First-principles data

Ba2 Bi2 O5 [P2<sub>1</sub>/c] by DFT-r2SCAN -> distance to the next valence band 0.03 eV
C<sub>4</sub>H<sub>13</sub>GaN<sub>2</sub> [P-1] by r2SCAN+rVV10 -> distance to the next valence band 0.14 eV
calcium perrhenate (CaRe<sub>2</sub>O<sub>8</sub>) [P-3m1] by r2SCAN+rVV10 -> distance to the next valence band 0.00 eV
Ba1 O6 Ti2 Zn1 [C2/c] by DFT-r2SCAN -> distance to the next valence band 0.13 eV
C<sub>8</sub>H<sub>8</sub>BrN<sub>3</sub>O<sub>2</sub>S [P-1] by r2SCAN+rVV10 -> distance to the next valence band 0.01 eV
Br1 Cl3 Ge1 Tl2 [I4mm] by r2SCAN+rVV10 -> distance to the next valence band 2.46 eV
C<sub>4</sub>H<sub>14</sub>N<sub>12</sub>O<sub>2</sub> [P2<sub>1</sub>/c] by r2SCAN+rVV10 -> distance to the next valence band 0.00 eV
δ-strontium metasilicate by DFT-r2SCAN -> distance to the next valence band 0.13 eV